First-principles data

Ca₂MgTeO₆ [P-1] / r2SCAN / magnetic moment: 0.00 μB/atom
half-Heusler LuAuPb / r2SCAN+rVV10 / magnetic moment: 0.00 μB/atom
Sr₂YO₂(AsO₄) [Cmc2₁] / PBE / magnetic moment: 0.00 μB/atom
ZrBe₂ [P6/mmm] / PBEsol / magnetic moment: 0.00 μB/atom
Sr₃H₂(BH₄)₂F₂ [P-1] / r2SCANh / magnetic moment: 0.00 μB/atom
RbCu₄S₃ [P4/mmm] / r2SCAN / magnetic moment: 0.00 μB/atom
Pt2Mo-type MoNi₂ [Immm] / r2SCAN / magnetic moment: 0.00 μB/atom
Ni₃AgGe [P-3] / r2SCAN+rVV10 (remark: the magnetic order is undecided) / magnetic moment: 0.03 μB/atom